First-principles data

Crystal, Symmetry, Case, Theory, Remark, Result
4H-SiC, P63mc, "interstitial Pt, net spin 0 μB at charge +2 and 1 μB at charge +1", r2SCAN meta-GGA, this method missed its lab check, transition level above valence band (+2/+1) 0.31 eV; transition level below conduction band (+2/+1) 2.29 eV
hafnon (HfSiO4), -, Ru on the Hf site (Ru_{Hf}), HSE06 hybrid DFT, less sure for a partly filled d or f shell; the host's gap may be too narrow, transition level above valence band (-1/-2) 4.56 eV; transition level below conduction band (-1/-2) 2.66 eV; transition level above valence band (-2/-4) 6.28 eV; transition level below conduction band (-2/-4) 0.93 eV
rutile GeO2, -, F interstitial (F_{i}), r2SCAN with HSE06 band edges, a lower state may be missing; the host's gap may be too narrow; the carriers probably lie mostly on the host's atoms, transition level above valence band (+1/-1) 2.28 eV; transition level below conduction band (+1/-1) 1.48 eV
zinc-blende GeSi, F-43m, Ta on Si's site, G₀W₀@r2SCAN + r2SCAN relaxation energies, "spin-orbit coupling matters here, and is left out; less sure for a partly filled d or f shell; not converged with the cell's size; not checked against measurements", transition level above valence band (0/-1) 0.92 eV
baddeleyite-type HfO2, -, "C on the O site (C_{O}), O site in a shell of 3 Hf, mean radius 2.08 Å, charge states +4 and +3 with net moments of 0 μB and 1 μB respectively, the +4 state being metastable", DD-r2SCAN, it has rearranged away from the named sites, transition level above valence band (+4/+3) 2.76 eV; transition level below conduction band (+4/+3) 3.82 eV
free-standing 2H-MoSe2 monolayer containing Re_Mo beside V_Se, -, -, rev-vdW-DF2, such values missed their lab check, transition level above valence band (+1/0) 0.37 eV; transition level below conduction band (+1/0) 1.12 eV; transition level relative to the vacuum level (+1/0) -5.16 eV; transition level above valence band (0/-1) 1.40 eV; transition level below conduction band (0/-1) 0.09 eV; transition level relative to the vacuum level (0/-1) -4.13 eV
quartz (SiO2), P3_221, "Sn on the Si site (Sn_{Si}), M_tot = 0 μ_B at q = 0, M_tot = 1 μ_B at q = -1", DD-r2SCAN, the same atoms are lower as another defect, transition level above valence band (0/-1) 8.06 eV; transition level below conduction band (0/-1) 2.52 eV
S on P's site in free-standing monolayer phosphorene, -, -, HSE06 hybrid DFT, such values missed their lab check, transition level above valence band (+1/0) 0.31 eV; transition level below conduction band (+1/0) 1.28 eV; transition level relative to the vacuum level (+1/0) -5.15 eV